* bare copper(111) versus amorphous HfO2, OH coverage 6.7 nm⁻², initial uptake of bis(cyclopentadienyl)dimethylhafnium after the inhibitor (dimethylamino)trimethylsilane (100 Pa; a layer with a one-molecule gap in each cell wherever it stays), precursor pressure of 10 Pa: transition-state theory on optB88-vdW//r2SCAN+rVV10 (no better than guessing on published processes) (remark: r2SCAN+rVV10 missed its lab check on sticking probabilities; first steps on ideal surfaces, not a film's selectivity; one patch of a glass that a learned potential made; the limits are for a further step that takes 1 s or no time; this approach missed its lab check on selectivity; uptake on Cu(111) may be too high; uptake on HfO2 is rough) lower bound on the base-10 logarithm of the uptake rate on Cu(111) relative to HfO2 at 150 °C -11.8, lower bound on the base-10 logarithm of the uptake rate on Cu(111) relative to HfO2 at 250 °C -4.4, orders of magnitude by which uptake on Cu(111) is faster than on HfO2 at 150 °C, upper limit 0.4, orders of magnitude by which uptake on Cu(111) is faster than on HfO2 at 250 °C, upper limit 0.5